First-principles data

Q: What does vdW-DF-cx give for K<sub>2</sub>AuI<sub>5</sub> (C2/m, no. 12) (remark: doubtful)?
A: The hole mass (harmonic mean over directions) is 0.317 m_e.

Q: What does GGA-PBEsol give for the point defect Ga<sub>Pd</sub>[0] (site 5 of 5) in VPd<sub>14</sub>Ga (P4/mmm, no. 123) (32 atoms per supercell)?
A: The density of states within about 0.4 eV of the Fermi level is 0.984 states/eV per atom.